First-principles data

r²SCAN+SOC gives Ti7PtC5 [Cm] (near configuration) a density of states within about 0.4 eV of the Fermi level of 0.499 states/eV per atom. r²SCAN+rVV10 predicts that a neutral interstitial B atom in MoV3Se8 [Pm] (24-site supercell, all Δμ = 0 relative to the elemental phases) (remark: doubtful) has a formation energy of 1.12 eV. hybrid DFT (HSE06) predicts that PbBiSbO6 [P312] has a hole mass (harmonic mean over directions) of 0.628 m_e, a shear modulus (Hill average) of 41.76 GPa, a Young's modulus (Hill average) of 109.4 GPa, a highest zone-centre vibration of the computed cell of 658.1 cm⁻¹, an energy of mixing from PbSb2O6 and PbBi2O6 in the P-31m structure of 4.922 meV/atom and a Poisson's ratio (Hill average) of 0.310. hybrid DFT (HSE06) predicts that a (110) film of Cs2NaScH6 (~9 Å thick, outermost H replaced by Br) has an ionization potential of 5.40 eV. hybrid DFT (HSE06) gives a neutral La-on-Al antisite in La2Ru2Al [Immm] (35-site supercell, all Δμ = 0 relative to the elemental phases) (remark: doubtful: it includes the strain energy of another functional's geometry) a formation energy of 1.02 eV. DFT-PBEsol gives substitutional Sc on the Mo site in Mg2Mo3O8 [P6_3mc] (1-in-6 replacement) (remark: doubtful: this method may have relaxed the cell to another structure than the given one) a density of states within about 0.4 eV of the Fermi level of 0.176 states/eV per atom. DFT (LDA) gives a neutral Pb vacancy defect (site 2 of 2) in Pb3CdSeTe3 [Pmmm] (32-site supercell, all Δμ = 0 relative to the elemental phases) (remark: doubtful: it includes the strain energy of another functional's geometry) a formation energy of 2.22 eV. DFT (r2SCAN) predicts that a neutral Zr self-interstitial in ZrPS [C2/m] (30-site supercell, all Δμ = 0 relative to the elemental phases) has a formation energy of 0.79 eV. hybrid DFT (HSE06) predicts that FrNaH2(100) surface [P4/nmm] (18.0-Å-thick slab) has a computed band gap of 3.32 eV. LDA (VWN) predicts that YHfSb(100) surface [P4/nmm] (8.5-Å-thick slab) (remark: doubtful: it includes the strain energy of another functional's geometry) has a surface energy of 1.65 J/m2. vdW-DF3-opt1 gives substitutional Au on the Si site in Nb3Si2 [P4/mbm] (1-in-12 replacement) a substitution energy of 1.17 eV. DFT (LDA) predicts that a sheet of TiSnPtS6 [R3] (4-layer-thick film) has a hole mass (harmonic mean over directions) of 2.503 m_e. DD-PBE0 gives substitutional Ba on the Sr site (site 3 of 3) in δ-strontium metasilicate (1-in-6 replacement) a computed widest gap near the Fermi level of 8.104 eV and a computed gap between filled and empty levels of 8.104 eV. SCAN predicts that B2PN [Amm2] (remark: doubtful: it includes the strain energy of another functional's geometry) has an energy of mixing from BN and BP in the Fmm2 structure of 421.0 meV/atom. PBEsol+DMFT gives NiTeO [P4/nmm] a largest lasting moment of a d shell in the paramagnet of 1.638 μB and a largest instantaneous moment of a d shell of 1.787 μB. DFT-PBEsol gives the (100) surface of Sc2Ti2Ge2N [I4/mmm] (8.0 Å film) a work function of 3.50 eV. hybrid DFT (HSE06) predicts that RhCo2Pt(100) surface [I-4m2] (7.4-Å-thick slab) has a density of states within about 0.2 eV of the Fermi level of 0.329 states/eV per atom, a spin polarisation near the Fermi level of -17.33 % and a largest spin moment on one atom of 2.505 μB. DFT (LDA) gives SrCu2AsSb [P4/nmm] a density of states within about 0.2 eV of the Fermi level of 0.379 states/eV per atom. HSE12 predicts that BaSr2CaO4 [P4/mmm] has a hole mass (harmonic mean over directions) of 0.796 m_e. DFT (r2SCAN) gives substitutional Ge on the C site in LuB2C [Pbam] (1-in-8 replacement) a density of states within about 0.4 eV of the Fermi level of 0.173 states/eV per atom. DFT-PBEsol gives substitutional Si on the Ga site (site 2 of 3) in MgAg2Ga5 [Pbam] (1-in-20 replacement) a density of states within about 0.4 eV of the Fermi level of 0.326 states/eV per atom. DFT (r2SCAN) gives Sr2GeAs2 [P21/c] an onset of strong absorption (10 per μm) of 1.430 eV, a reflectance at 589 nm of 36.60 %, an extinction coefficient at 589 nm of 1.145, a refractive index at 193 nm of 1.428 and an extinction coefficient at 193 nm of 1.962. rev-vdW-DF2 predicts that CaWO4 [P2/c] has a computed band gap of 3.57 eV. DFT (r2SCAN) gives a (001) film of Ca3Ni4In4 (thickness: approx. 8 Å, indexing: ordered cell) a work function of 4.16 eV.